Simulation summary

cubic K3 Nb1 S4 in I-43m was studied in an independent-particle absorption spectrum (r2SCAN+D3, shifted to HSE06's gap), where its photon energy at which absorption reaches 1 per μm equals 3.10 eV, its electronic permittivity by independent particles equals 4.40, its spread of the onset of absorption between polarisations equals 0.00 eV and its calculated height of the onset of absorption above the band gap equals 0.00 eV.
Sr2NCl in R-3m was studied in r2SCAN with independent particles and HSE06's gap, where absorption reaches 1 per μm, where its photon energy at which absorption reaches 1 per μm equals 2.94 eV.
Within r2SCAN with independent particles and HSE06's gap, where absorption reaches 1 per μm, monoclinic F1 O2 Rb1 Te1 in P2_1/m (remark: by direct transitions alone, 0.02 eV above the indirect gap) is found to have a photon energy at which absorption reaches 1 per μm of 4.39 eV.
Within r2SCAN with independent particles and HSE06's gap, where absorption reaches 1 per μm, triclinic magnesium indium selenide in P-1 (gap: HSE06, wavelength: 1550, thickness: 500) (remark: by direct transitions alone, 0.22 eV above the indirect gap) is found to have a photon energy at which absorption reaches 1 per μm of 2.10 eV.